Within r²SCAN+rVV10, an ultrathin sheet of indium monotelluride (InTe) (bilayer, parallel stacking, Te over Te) is found to have an electron affinity of 3.92 eV.